DFT results

Formula	Space group	System	Method	Remark	Result
PtAl$_2$	Fm$\bar{3}$m	S bound to the Pt vacancy, S next to 8 Al	r²SCAN+rVV10 on rescaled r²SCAN geometries	not checked against measurements; the lowest interstitial has a host atom off its site, which may take a high barrier to reach; in the undisturbed crystal it would dissolve less, bind to vacancies much more strongly and perhaps move faster	interstitial S–vacancy binding energy without zero-point correction (positive = attractive) 2.41 eV; energy released when the vacancy captures an interstitial S atom (positive if exothermic, with r²SCAN zero-point correction) 2.42 eV
N on O's site near the interface of Al2O3 on Al0.25Ga0.75N(0001)	-	1.0 Å into the amorphous Al2O3 from interface 1, the Ga face, (0001), of Al0.25Ga0.75N against Al2O3, at a site bonded to 2 Al + 1 Ga, Fermi level at the VBM of Al0.25Ga0.75N, against N2 molecules and O2 molecules	HISS	one site in one model; a nearby site is lower; a lower state of another sort isn't counted; includes a wider rearrangement of the stack; not converged with the cell's size; not checked against measurements	E^f (q = +3) 0.55 eV
extra Sc atom in organosilicate low-k glass (SiCOH) with one methyl group bonded to each Si	-	Fermi level at mid-gap	r²SCAN+rVV10 on r²SCAN geometries	not checked against measurements; the glass is a bond-switching model; a higher charge may be more stable	most stable charge state 1 e
indium gallium oxide (amorphous, 2 In per 1 Ga)	-	O atom (bonded to 3 In and 1 Ga; 2.92 Å from the defect) at an O vacancy (charge 0; the missing O was bonded to 1 In and 2 Ga; nearest metals Ga at 1.7 Å, Ga at 2.0 Å, In at 2.4 Å, In at 2.9 Å and Ga at 3.7 Å)	r²SCAN	such values missed their lab check; a learned potential made the glass; it may ionize in a larger cell	¹⁷O quadrupole coupling constant (C_Q) 3.27 MHz; asymmetry parameter η of the electric field gradient tensor 0.86
single oxygen vacancy near the interface between (100)-oriented orthorhombic Hf$_{0.5}$Zr$_{0.5}$O$_2$ and the amorphous Al$_2$O$_3$ beneath it	-	0.1 Å into the orthorhombic Hf0.5Zr0.5O2 from interface 2, at a site bonded to 1 Al + 1 Hf + 1 Zr	TASK	one site in one model; the same calculation in HSE06 missed its lab check	ε(+2/0) − E$_{VBM}$ (orthorhombic Hf$_{0.5}$Zr$_{0.5}$O$_2$) 3.82 eV
the reaction Al(N(CH3)2)Cl2* → Al(N(CH3)2)Cl* + Cl* on Al/Ru-terminated RuAl(110)	-	-	RPBE//rev-vdW-DF2	this method puts whole depositions too far uphill	reaction energy for separately adsorbed reactants and products -0.03 eV
gas-phase reaction NbClF$_4$ + HCl → NbCl$_2$F$_3$ + HF	-	-	transition-state theory with Eckart tunneling on r²SCAN-D4//ωB97X-D3(BJ)	the same calculation in ωB97M-V missed its lab check on rates	log₁₀ of the rate coefficient in cm³ molecule⁻¹ s⁻¹ at 100 °C in the high-pressure limit -16.1; log₁₀ of the rate coefficient in cm³ molecule⁻¹ s⁻¹ at 200 °C in the high-pressure limit -15.5; log₁₀ of the rate coefficient in cm³ molecule⁻¹ s⁻¹ at 300 °C in the high-pressure limit -15.1; log₁₀ of the rate coefficient in cm³ molecule⁻¹ s⁻¹ at 400 °C in the high-pressure limit -14.8
clean ZnS(110) in the B3 (zinc-blende) structure	-	etch step CHF3(g) → CHF2 (on 1 S) + F (on 1 Zn) (CHF3 breaking its C-F bond), 1.22 nm² cell	r²SCAN+rVV10	-	atomic charge of the reacting Zn atom at the transition state from Bader analysis 1.08 e; atomic charge of the reacting S atom at the transition state from Bader analysis -0.91 e; atomic charge of the reacting C atom at the transition state from Bader analysis 1.61 e; atomic charge of the reacting F atom at the transition state from Bader analysis -0.71 e
excess Ru atom in non-crystalline As$_2$Se$_3$	-	Fermi level at mid-gap	r²SCAN+rVV10 on r²SCAN geometries	the same calculation in r2SCAN missed its lab check; a learned potential made the glass; the guest binds to a flaw of the glass in some cells	most stable charge state 0.00 e
activated complex in the gas-phase addition reaction between RuOF$_4$ and N$_2$H$_4$ that gives Ru(NH$_2$NH)(OH)F$_4$	-	triplet path	ωB97X-D3(BJ)	-	bond-breaking H···N distance 2.26 Å; Mayer bond order of the breaking H–N bond 0.03; Ru···N separation in the nascent bond 2.99 Å; Mayer bond order of the forming Ru-N bond 0.12; H···O separation in the nascent bond 0.99 Å; Mayer bond order of the forming H-O bond 0.90
amorphous oxide with a metal composition of In:Ga:Zn = 10:1:1	-	O atom (bonded to 3 In; 3.13 Å from the defect) at interstitial H (charge -1; as a hydroxyl; nearest metals Ga at 2.5 Å, In at 2.7 Å, In at 2.9 Å, In at 2.9 Å and In at 2.9 Å)	r²SCAN	such values missed their lab check; a learned potential made the glass; metals trap two of the electrons, and in HSE06 such forms are almost never as stable as charge +1	¹⁷O quadrupole coupling constant (C_Q) 4.69 MHz; asymmetry parameter η of the electric field gradient tensor 0.19
V_Si near the Si$_2$N$_2$O/Si(001) interface	-	5.0 Å into the Si from interface 2, at a site bonded to 4 Si	HISS	one site in one model; a nearby site is lower; a lower state of another sort isn't counted; its rebonding leaves an atom further out short of a bond; not converged with the cell's size; the same calculation in HSE06 missed its lab check	Hubbard U of the defect level, U_eff, with q = +1 as the middle charge state 0.19 eV; Hubbard U of the defect level, U_eff, with q = 0 as the middle charge state 0.91 eV